DFT results

Task: estimate the DFT-PBEsol result for TiPd2 [I4/mmm].
Answer: DOS near EF (about ±0.2 eV) 0.708 states/eV per atom and mean Fermi speed 3.173 10⁵ m/s

Task: estimate the v2-sregTM result for WAs2 [C2/m] (+2.4% isotropic strain within the (010) plane).
Answer: DOS near EF (about ±0.2 eV) 0.420 states/eV per atom